{"formula": "inverse spinel MgGa2O4", "sg": "Imma", "case": "Zn substituting for Ga (4-fold site), 1 in 16", "xc": "r2SCAN+rVV10", "total spin magnetic moment of the cell [μ_B]": 1, "maximum site-projected spin moment [μ_B]": 0.153}
{"formula": "LiBiCl6", "sg": "R-3, rhombohedral", "case": "Ni-for-Li substitution, 1 of 4 replaced", "xc": "WC", "total spin magnetic moment of the cell [μ_B]": 1.072, "maximum site-projected spin moment [μ_B]": 0.833}
{"formula": "Ag5HgSbO6", "sg": "P-31c, trigonal", "case": "neutral vacant Ag site (3-fold site), periodic cell with 26 atoms", "xc": "GGA-PBE", "remark": "doubtful", "total spin magnetic moment of the cell [μ_B]": 0.309, "maximum site-projected spin moment [μ_B]": 0.026}
{"formula": "BVO4", "sg": "I-4, tetragonal", "case": "F-for-O substitution, 1 of 16 replaced", "xc": "GGA-PBEsol", "total spin magnetic moment of the cell [μ_B]": 1}
{"formula": "InGaZnO4", "sg": "R3m, rhombohedral", "case": "Hg-for-Ga substitution, 1 of 4 replaced", "xc": "r²SCAN", "total spin magnetic moment of the cell [μ_B]": 0.999, "maximum site-projected spin moment [μ_B]": 0.244}
{"formula": "SiO2", "sg": "I-4m2, tetragonal", "case": "Ag-for-Si substitution (site 1 of 2), with 10% silver", "xc": "LDA", "total spin magnetic moment of the cell [μ_B]": 1, "maximum site-projected spin moment [μ_B]": 0.169}
{"formula": "tetragonal perovskite PbTiO3", "case": "N-for-O substitution (1-fold site), with 16.7% nitrogen", "xc": "HSE", "remark": "doubtful", "total spin magnetic moment of the cell [μ_B]": 1}
{"formula": "Mg3MnZn2O6", "sg": "P3m1", "case": "neutral Mg-on-Zn antisite (site 2 of 2), 36-atom cell", "xc": "HSE03", "remark": "not the ground state", "total spin magnetic moment of the cell [μ_B]": 15, "maximum site-projected spin moment [μ_B]": 4.012}
{"formula": "GeTiO4", "sg": "Cmmm", "case": "neutral Ti vacancy, 24-atom cell", "xc": "GGA-PBEsol", "remark": "doubtful: the moment doesn't fit the electron count, so bands are partly filled on this k-mesh", "total spin magnetic moment of the cell [μ_B]": 3.458, "maximum site-projected spin moment [μ_B]": 0.577}
{"formula": "Zn2HfGeO6", "sg": "R3, rhombohedral", "case": "vanadium-for-Ge substitution, 1 of 4 replaced", "xc": "GGA-PBEsol", "total spin magnetic moment of the cell [μ_B]": 1, "maximum site-projected spin moment [μ_B]": 0.954}
{"formula": "Si2SnGeO8", "sg": "Cmm2, orthorhombic", "case": "neutral vacant Si site (site 2 of 2), periodic cell with 24 atoms", "xc": "AM05", "remark": "doubtful: the moment doesn't fit the electron count, so bands are partly filled on this k-mesh", "total spin magnetic moment of the cell [μ_B]": 3.829, "maximum site-projected spin moment [μ_B]": 0.543}
{"formula": "MgZnAl4O8", "sg": "F-43m, cubic", "case": "neutral Zn on the Al site, periodic cell with 28 atoms", "xc": "GGA-PBE", "total spin magnetic moment of the cell [μ_B]": 1, "maximum site-projected spin moment [μ_B]": 0.154}
{"formula": "Li2TaSbO6", "sg": "R3, rhombohedral", "case": "neutral vacant Sb site, periodic cell with 40 atoms", "xc": "GGA-PBE", "total spin magnetic moment of the cell [μ_B]": 5, "maximum site-projected spin moment [μ_B]": 0.811}
{"formula": "GaSe", "sg": "P-6m2", "case": "neutral F interstitial, 32-atom cell", "xc": "LDA", "remark": "doubtful", "total spin magnetic moment of the cell [μ_B]": 0.000, "maximum site-projected spin moment [μ_B]": 0.000}
{"formula": "rutile-type IrO2", "case": "Cr-for-Ir substitution, 1 of 8 replaced", "xc": "r²SCAN", "remark": "doubtful", "total spin magnetic moment of the cell [μ_B]": 0.641, "maximum site-projected spin moment [μ_B]": 2.158}
{"formula": "LiNiP2O7", "sg": "C2", "case": "neutral P vacancy, 33-atom cell", "xc": "HSE", "total spin magnetic moment of the cell [μ_B]": 4, "maximum site-projected spin moment [μ_B]": 1.685}
{"formula": "ZrO2", "sg": "P42/nmc", "case": "Nb substituting for Zr, 1 in 8", "xc": "GGA-PBE", "total spin magnetic moment of the cell [μ_B]": 0.999}
{"formula": "ZnSiO3", "sg": "Cm, monoclinic", "case": "neutral vacant Si site (5-fold site), periodic cell with 30 atoms", "xc": "GGA-PBEsol", "total spin magnetic moment of the cell [μ_B]": 4, "maximum site-projected spin moment [μ_B]": 0.505}
{"formula": "In2Ga3AlN6", "sg": "P3m1, trigonal", "case": "Cd-for-Ga substitution (site 2 of 3), with 16.7% cadmium", "xc": "revPBE", "remark": "doubtful", "total spin magnetic moment of the cell [μ_B]": 0.451, "maximum site-projected spin moment [μ_B]": 0.154}
{"formula": "TaNbO5", "sg": "P1, triclinic", "case": "Ti-for-Ta substitution (site 3 of 3), 1 of 6 replaced", "xc": "GGA-PBEsol", "total spin magnetic moment of the cell [μ_B]": 0.992, "maximum site-projected spin moment [μ_B]": 0.080}
{"formula": "calcite CaCO3", "case": "neutral vacant Ca site, periodic cell with 40 atoms", "xc": "MS2", "total spin magnetic moment of the cell [μ_B]": 2, "maximum site-projected spin moment [μ_B]": 0.148}
{"formula": "Li6SbAs", "sg": "R-3m", "case": "neutral As vacancy, 32-atom cell", "xc": "r²SCAN", "remark": "doubtful", "total spin magnetic moment of the cell [μ_B]": 1}
{"formula": "normal spinel MgIn2O4", "case": "neutral vacant In site, periodic cell with 28 atoms", "xc": "r²SCAN", "remark": "doubtful", "total spin magnetic moment of the cell [μ_B]": 3}
{"formula": "MgZn3S3Te", "sg": "P3m1, trigonal", "case": "neutral vacant Mg site, periodic cell with 32 atoms", "xc": "GGA-PBEsol", "remark": "doubtful", "total spin magnetic moment of the cell [μ_B]": 0.222, "maximum site-projected spin moment [μ_B]": 0.063}
{"formula": "Cs2AgInCl6 double perovskite", "sg": "Fm-3m", "case": "Se substituting for Cl, 8.33% Se", "xc": "GGA-PBEsol", "total spin magnetic moment of the cell [μ_B]": 1, "maximum site-projected spin moment [μ_B]": 0.453}
{"formula": "spinel Si3N4", "case": "Al-for-Si substitution (6-fold site), 1 of 12 replaced", "xc": "AM05", "remark": "doubtful", "total spin magnetic moment of the cell [μ_B]": 0.492, "maximum site-projected spin moment [μ_B]": 0.060}
{"formula": "ScSbS3", "case": "Pb substituting for Sc in a sheet, 25% Pb", "xc": "GGA-PBEsol", "remark": "doubtful: the moment doesn't fit the electron count, so bands are partly filled on this k-mesh", "total spin magnetic moment of the cell [μ_B]": 0.556, "maximum site-projected spin moment [μ_B]": 0.071}
{"formula": "Ga2AlN3", "sg": "I-4m2, tetragonal", "case": "neutral vacant Al site, periodic cell with 30 atoms", "xc": "GGA-PBE", "total spin magnetic moment of the cell [μ_B]": 3, "maximum site-projected spin moment [μ_B]": 0.222}
{"formula": "In2GaAlP4", "sg": "Pmm2, orthorhombic", "case": "neutral vacant P site (next to 2 Ga and 2 In), periodic cell with 32 atoms", "xc": "GGA-PBEsol", "remark": "doubtful: the moment doesn't fit the electron count, so bands are partly filled on this k-mesh", "total spin magnetic moment of the cell [μ_B]": 0.685, "maximum site-projected spin moment [μ_B]": 0.074}
{"formula": "Ga5AlN6", "sg": "Cm, monoclinic", "case": "Pb-for-Ga substitution (site 3 of 5), 1 of 15 replaced", "xc": "GGA-PBE", "remark": "doubtful", "total spin magnetic moment of the cell [μ_B]": 0.003, "maximum site-projected spin moment [μ_B]": 0.001}
{"formula": "CsGaS2-mC16", "case": "neutral vacant Cs site, periodic cell with 32 atoms", "xc": "GGA-PBEsol", "remark": "doubtful", "total spin magnetic moment of the cell [μ_B]": 0.183, "maximum site-projected spin moment [μ_B]": 0.014}
{"formula": "PbSb2Te4", "case": "Al substituting for Pb in a sheet, 1 in 4", "xc": "MS2", "remark": "doubtful: the moment doesn't fit the electron count, so bands are partly filled on this k-mesh", "total spin magnetic moment of the cell [μ_B]": 0.802, "maximum site-projected spin moment [μ_B]": 0.094}